barium imide (BaNH) [P4/nmm] was studied in r2SCAN+rVV10, where its net spin moment equals 0.00 μB/atom.